DFT results

NiCu$_2$In [P4/mmm], neutral Cu-on-Ni antisite, 32-atom supercell, elemental reference states
functional: MACE-MPA-0 (machine-learned potential)
formation enthalpy: 0.22 eV

MgIrZn$_2$ [I-4m2]
functional: TM
calculated band-gap energy: 0.00 eV